Calculated properties

When a B substitutional next to a Pt substitutional in c-Si (charge 0, spin 1/2, about C3v symmetry, nucleus: Si with 4 Si at 2.35 to 2.40 Å, 3.64 Å from the atom with the most spin, mean of 3 alike) is calculated with r2SCAN on HSE06 geometries, the net spin within the atom's Voronoi cell is 0.042 electrons.
We ran rev-vdW-DF2 on CH3CH2CHC on Ru(10-11) and found that its shortest C–Ru bond length between adsorbate and surface is 2.11 Å and its longest intra-adsorbate C-C bond length is 1.53 Å.
When interstitial hydrogen in amorphous InGaZnO4 quenched at 270 K/ps is calculated with HISS (remark: a learned potential made the glass; not checked against measurements; some of its traps are shallow in r2SCAN, and may ionise in a larger cell), the SD of the (+1/-1) CTL over sites is 0.24 eV and the site-to-site standard deviation of the +1/-1 thermodynamic transition level, allowing any energy-lowering hop in each charge state is 0.22 eV.
When the gas-phase ion-pair formation e⁻ + ZnHMe → ZnH⁺ + CH3⁻ + e⁻ is calculated with r2SCAN-D4//ωB97X-D3(BJ) (remark: not checked against measurements), the 0 K thermochemical limit for the reaction is 11.15 eV.
When interstitial H near the interface of monoclinic HfO2(001) on amorphous SiO2 (0.5 Å into the amorphous SiO2 from interface 2, bonded to 1 O at charge +1, bonded to 2 Hf at charge -1) is calculated with HSE06 (remark: one site in one model; the H stays a proton, with its electrons on the stack's own atoms; this method missed its lab check), the effective correlation energy U_eff at charge state 0 is -1.67 eV.
We ran r²SCAN on an In atom (with a share of the trapped electrons; neighbours O at 2.09, 2.25 and 2.32 Å; H at 2.21 Å; nearest metal In at 2.88 Å; 1.92 Å from the defect) at an O vacancy holding one H (charge -1; as H on metal; the missing O was bonded to 3 In; nearest metals In at 1.9 Å, In at 2.2 Å, In at 2.4 Å, In at 2.5 Å and Ga at 3.6 Å) in amorphous In-Ga-Zn oxide (In:Ga:Zn = 5:1:6) (remark: such values missed their lab check, which had only other elements; a learned potential made the glass; it may ionize in a larger cell; metals trap two of the electrons, and in HSE06 such forms are almost never as stable as charge +1; includes a lasting rearrangement of the glass) and found that its QCC C_Q for In-115 is -372 MHz and its asymmetry ηQ of the quadrupole coupling tensor is 0.52.
We ran optB88-vdW//rev-vdW-DF2 on SiF2I2 adsorbed on Co/Si-terminated CoSi(100) (remark: the same calculation in rev-vdW-DF2 missed its lab check) and found that its adsorption energy, with more negative values meaning stronger binding is -1.29 eV and its ΔE_form (ref. HF(g), SiH4(g), HI(g), H2(g)) is -5.18 eV.
When fcc Rh(111) roughened by 0.75 monolayer of its own atoms on random lattice sites (mean of 2 samples, 100 Å² surface cell) is calculated with LAK + Boltzmann transport (remark: the same calculation in r2SCAN missed its lab check), the complement of the specularity parameter, 1 - p (0 for specular scattering) is 0.902 and the (ρ − ρ_bulk)·d per surface of a thick film is 4.67 μΩ cm nm.
We ran r²SCAN on an O atom (neighbours Zn at 1.98 Å (which has 4 O), In at 2.09 Å (6 O), In at 2.14 Å (4 O), In at 2.58 Å (5 O); 3.72 Å from the defect) at an O vacancy holding two H (charge 0; as two H on metals; the missing O was bonded to 4 In and 1 Zn; nearest metals Zn at 1.7 Å, In at 2.4 Å, In at 2.6 Å, In at 2.7 Å and In at 2.7 Å) in amorphous In-Zn oxide (In:Zn = 5:1) (remark: such values missed their lab check; a learned potential made the glass; the sign means little, as η is near 1) and found that its ¹⁷O quadrupolar coupling constant C_Q is 3.50 MHz and its asymmetry ηQ of the quadrupole coupling tensor is 0.99.
We ran PBEsol + transition-state theory with r2SCAN vibrations on Ru2Al3 [I4/mmm] (0.2 at.% excess Al) (remark: the same calculation in r2SCAN missed its lab check on diffusion in compounds; uses lower magnetic states in which it wasn't relaxed; a lower path may exist) and found that its Ea of Al net-transport diffusivity (not tracer) at 300 °C, ⊥ c is 3.10 eV, its log10 D of Al (D in cm²/s, net transport, not tracer) at 100 °C, perpendicular to the c axis is -47.0, its log10 D of Al (D in cm²/s, net transport, not tracer) at 300 °C, perpendicular to the c axis is -32.7 and its log10 D of Al (D in cm²/s, net transport, not tracer) at 400 °C, perpendicular to the c axis is -28.5.
We ran HSE06 on r2SCAN geometries on a Ga atom (neighbours O at 1.81, 1.84, 1.89 and 1.95 Å; nearest metal Zn at 2.79 Å; 4.02 Å from the defect) at an O vacancy holding one H (charge 0; as H on metal; the missing O was bonded to 1 Ga and 2 Zn; nearest metals Ga at 1.8 Å, Zn at 1.9 Å, Zn at 2.1 Å, Zn at 3.0 Å and Ga at 3.4 Å) in amorphous GaZnO_x (Ga/Zn = 1/2) (remark: not checked against measurements; a learned potential made the glass; this method's Ga and In couplings were 30 to 70% too small in two measured radicals; the isotropic part lacks core polarization; this form is never the stable one in HSE06) and found that its a_iso for ⁶⁹Ga is -26.6 MHz, its ⁶⁹Ga principal hyperfine coupling (smallest in magnitude) is -25.3 MHz, its intermediate-magnitude principal value of the ⁶⁹Ga hyperfine tensor is -26.8 MHz and its principal value of A(⁶⁹Ga) with the largest magnitude is -27.8 MHz.
When Ti substituting for Al at the metastable form of the coincidence interface of RuAl(110) with O-terminated α-quartz SiO2(0001) (one solute atom per 1.26 nm², matched at 10:6 surface cells, rotated by 0°, SiO2 strained by 1.1% and -1%) is calculated with RPBE (remark: the same calculation in r2SCAN missed its lab check; an idealized interface, with no sites tried inside the SiO2; the partner has distorted; the clean interface may be only metastable; the host has moments that may be an artifact; the interface was relaxed in a higher electronic state; the conductor would break within itself first; the fracture surfaces are metastable; the bare oxygen-rich face may have a lower form), the solute-induced change in the work of separation per solute atom in the Rice-Wang model, solute on the RuAl side after fracture (negative = embrittling) is 0.06 eV.
When an O atom (bonded to 2 In and 1 Zn at 1.96 to 2.10 Å) in amorphous In-Ga-Zn-O (In:Ga:Zn = 2:1:1) (defect-free, quenched sample 2) is calculated with HSE06 on r2SCAN geometries (remark: such values missed their lab check; a learned potential made the glass), the ¹⁷O quadrupolar coupling constant C_Q is 2.98 MHz.
When gaseous NbBr2 (name: niobium dibromide) is calculated with binary-encounter-Bethe (BEB) theory on Hartree-Fock orbitals with an ωB97M-V threshold (remark: not checked against measurements; Hartree-Fock's electronic state may differ from DFT's), the maximum total EI cross section is 12.7 Å² and the electron energy at the ionization cross section maximum is 62 eV.
We ran r2SCAN on r2SCAN+rVV10 geometries on an O atom (in C4H10AlO4; bonded to H and O; accepting an H bond from O, donating an H bond to O) of the adsorbed product of the step O-AlMe(OiPr)* + O3 → O-Al(OiPr)(CH2-OOOH)* (earlier: AlMe2(OiPr) monomer binds at O-H and loses Me as CH4) on silanol-terminated SiO2 (α-cristobalite, (101) face) with 4.9 single ≡Si–OH sites per nm² (coverage 0.61 per nm²) (remark: the product may have lower forms; less sure, as electrons probably drifted into a level that the hole pulls down) and found that its final-state Bader charge of O, including the core-hole charge is -0.58 e and its Bader electron gain ΔN of the adsorbate in response to core ionization (overestimates the transferred charge) is 0.14.
When the overall reaction TiBr4(g) + (3/2) Si2H6(g) = TiSi(s) + 2 SiBr2(g) + (9/2) H2(g) is calculated with optB88-vdW//rev-vdW-DF2 (remark: this method missed its lab check, putting depositions too far uphill), the electronic energy of reaction is 2.83 eV, the reaction free energy at 200 °C with each gas at 1 bar is 0.35 eV, the reaction free energy at 300 °C with each gas at 1 bar is -0.11 eV and the reaction free energy at 400 °C with each gas at 1 bar is -0.58 eV.